According to r²SCAN, In substituting for Ca (site 2 of 3) in SrCa3Hf4O12 in Pm (1 in 6) has a ΔE_sub of 5.35 eV.
According to HSE12s, the (001) surface of AuCu3Al2 in I41/amd (23.0 Å film) (remark: doubtful: it includes the strain energy of another functional's geometry) has a γ_surf of 1.56 J/m^2.
According to GGA-PBEsol, Pt3AuSb8 in R-3 has an electronic density of states near the Fermi level (within about 0.4 eV) of 0.309 states/eV per atom.
According to r2SCAN+D3(BJ), a two-dimensional crystal of Sn2Ge2S3Se5 in Pm, no. 6 (2 layers thick) has an energy of cleavage of 0.32 J/m^2.
At the HSE level, a neutral Cu vacancy in TiCu2Al in P63/mmc (32-atom cell, from the pure elements) (remark: doubtful: it includes the strain energy of another functional's geometry) shows a defect formation enthalpy ΔH_f of 1.41 eV.
At the r2SCAN-L level, Y substituting for Zr (6-fold site) in Zr3AlC2 MAX phase in P63/mmc (1 in 18) shows an electronic density of states near the Fermi level (within about 0.4 eV) of 0.309 states/eV per atom.
At the HSE level, a neutral vacant Ni site in NiAl7 in Fm-3m, no. 225 (64-atom host supercell) (remark: doubtful) shows an electronic density of states near the Fermi level (within about 0.4 eV) of 0.369 states/eV per atom.
At the r²SCAN level, a substitutional Li impurity at the Co site (site 1 of 2) in Co3Se4O10Cl2 in C2/m, no. 12 (1/6 substitution) shows a M_tot per cell of 16 μB and a largest local magnetic moment (spin contribution) of 2.741 μB.
According to r²SCAN, a substitutional Rb impurity at the Sr site (6-fold site) in Sr3SiO5 in P4/ncc, no. 130 (1/12 substitution) (remark: doubtful) has a M_tot per cell of 1 μB.
At the MACE-MPA-0 (machine-learned potential) level, a substitutional Ag impurity at the Sn site (site 1 of 2) in MgPbSnS3 in P3m1, no. 156 (1/8 substitution) shows a ΔE_sub of 0.53 eV.
At the HSE level, GdCuGe in P6_3/mmc, no. 194 shows a calculated bandgap of 0.00 eV.
According to GGA-PBEsol, the (110) surface of Y5CuIn4 in P4/mmm (9.9 Å film) has a work function φ of 3.48 eV.